- Mg3V2As3 (R32, no. 155): GGA-PBEsol theoretical density 4.923 g/cm3, mean nearest-neighbour distance 2.613 Å, cell length a 7.121 Å, c-axis lattice parameter 9.205 Å, average distance from the Mg site to its 14 nearest neighbors 2.992 Å
- Hf3Ru2 (P6_3/m, no. 176): GGA-PBE (remark: doubtful) electronic density of states near the Fermi level (within about 0.2 eV) 0.775 states/eV per atom
- In2GaP3 (Imm2, no. 44), with the lattice vectors of In2GaAs3: GGA-PBEsol lowest zone-centre optic mode frequency (negative when imaginary) 70.20 cm-1
- HfTiSn2O8 (P3m1, no. 156), +1.5% uniaxial deformation along [0001]: GGA-PBE calculated E_g (direct) 3.651 eV
- MgHgSe10 (C2/m): MACE-MPA-0 (machine-learned potential) formation energy per atom -0.06 eV per atom
- BiSb3Te6, sheet: MACE-MPA-0+D3(BJ) (machine-learned potential) formation energy per atom -0.07 eV per atom
- Hg6PAs (P-6m2, no. 187): PET-OMAD-S (machine-learned potential) formation energy per atom 0.26 eV per atom
- HfZr2TiO8 (C222, no. 21), biaxial ε_∥ = -3%, (001) plane: GGA-PBEsol E_strain 14.26 meV/atom, mean in-plane stress (negative in compression) -5.629 GPa
- InGaAsSb (P3m1, no. 156), applied [0001]–[1-100] shear of +4.5%: CHGNet 0.3.0 (machine-learned potential) (remark: without LO-TO splitting) highest phonon wavenumber at q = 0 (without LO–TO splitting) 155 cm-1
- half-Heusler yttrium palladium bismuthide: PET-OMat-S (machine-learned potential) bulk elastic modulus 73 GPa
- GaAlN2 (R3m, no. 160), ordered, space group R3m, 12% unlike pairs: GGA-PBEsol V/N 10.9 Å³/atom
- Hf3Ti2N5 (C2/m, no. 12), biaxial ε_∥ = +1.5%, (100) plane: r²SCAN electronic density of states near the Fermi level (within about 0.2 eV) 0.384 states/eV per atom
- PdNi7 (Pmmm, no. 47), biaxial ε_∥ = +1.5%, (001) plane: MEAM (force field) V/N 11.7 Å³/atom
- VTe2, sheet: PW91 max. atomic spin moment m_s 0.683 μB
- Ge2PtS3Se3, sheet, +1% biaxial strain in its plane: HSE06@PBE calculated E_g (direct) 1.317 eV
- In2Ga5AlN8 (Cm, no. 8), biaxial ε_∥ = +3%, (100) plane: GGA-PBE calculated band gap 0.93 eV
- ZrTi3O8 (C222): GGA-PBE cell length a 5.443 Å, b lattice parameter 10.03 Å, c-axis lattice parameter 5.452 Å, theoretical density 4.049 g/cm3, mean nearest-neighbour distance 1.954 Å, min. Zr–1NN distance 2.061 Å
- GdGa2AlO6 (R3, no. 146): MACE-MPA-0 (machine-learned potential) bulk elastic modulus 164 GPa
- Al4Se3S (P3m1, no. 156): PBE+D3(BJ) effective mass of electrons 0.68 m_0
- CrAl3 (Pm-3m, no. 221): GGA-PBEsol electronic density of states near the Fermi level (within about 0.2 eV) 0.381 states/eV per atom, avg. Fermi velocity v_F 5.572 10⁵ m/s, spin polarisation in the vicinity of the Fermi level -3.27 %, max. atomic spin moment m_s 2.439 μB
- Eu3STe2 (P-3m1, no. 164): WC (remark: doubtful) electronic density of states near the Fermi level (within about 0.2 eV) 0.627 states/eV per atom, spin polarisation in the vicinity of the Fermi level 85.89 %
- Zr2Ag (I4/mmm, no. 139): GGA-PBEsol cell length a 3.204 Å, c-axis lattice parameter 12.02 Å, theoretical density 7.815 g/cm3, mean nearest-neighbour distance 2.991 Å, min. Zr–1NN distance 2.991 Å, maximum first-shell bond length around zirconium 3.204 Å [experimental value: a = 3.246, c = 12.004 Å (MoSi2 type)]
- Ag5NiSn2 (Pmm2, no. 25), under an applied pressure of 9 GPa: PET-MAD-S 1.6 (machine-learned potential) V/N 16.4 Å³/atom
- Sc5InN6 (C2/m, no. 12): PET-OMat-S (machine-learned potential) V/N 11.8 Å³/atom